DFT results

Task: estimate the MACE-MPA-0 (machine-learned potential) result for a neutral Ru-on-In antisite defect (Ru$_{In}$) in RuIn$_{2}$BiO$_{8}$ (space group No. 65) (24-atom cell, from the pure elements).
Answer: defect formation energy 1.15 eV

Task: estimate the r²SCAN result for a neutral Te-site vacancy (V$_{Te}$) (site 2 of 2) in Tl$_{2}$Cu$_{2}$GeTe$_{4}$ (space group No. 42) (36-atom cell, from the pure elements).
Answer: defect formation energy 1.40 eV

Task: estimate the r²SCAN result for a neutral Co-site vacancy (V$_{Co}$) (site 2 of 4) in Co$_{7}$Ge$_{4}$ (space group No. 187) (33-atom cell, Co-rich) (remark: doubtful).
Answer: defect formation energy -0.48 eV

Task: estimate the r²SCAN result for a neutral Sb-on-As antisite defect (Sb$_{As}$) (site 2 of 3) in Al$_{6}$As$_{5}$Sb (space group No. 146) (48-atom cell, from the pure elements).
Answer: defect formation energy 0.85 eV

Task: estimate the MS1 result for a neutral W interstitial in NbWS2Se2 (space group P3m1) (48-atom cell, from the pure elements) (remark: doubtful: it includes the strain energy of another functional's geometry).
Answer: defect formation energy 5.76 eV

Task: estimate the HSE result for a neutral Ba-site vacancy (V$_{Ba}$) (4-fold site) in Ba$_{3}$PtO$_{4}$ (space group No. 139) (32-atom cell, from the pure elements) (remark: doubtful: it includes the strain energy of another functional's geometry).
Answer: defect formation energy 4.32 eV

Task: estimate the HSE result for a neutral Ta-on-Nb antisite defect (Ta$_{Nb}$) in TaNb$_{2}$Rh$_{3}$ (space group No. 123) (24-atom cell, from the pure elements) (remark: doubtful: it includes the strain energy of another functional's geometry).
Answer: defect formation energy -0.12 eV

Task: estimate the LDA result for a neutral S-on-Ge antisite defect (S$_{Ge}$) in CuCrGeS$_{4}$ (space group No. 12) (28-atom cell, from the pure elements) (remark: doubtful: it includes the strain energy of another functional's geometry).
Answer: defect formation energy 1.58 eV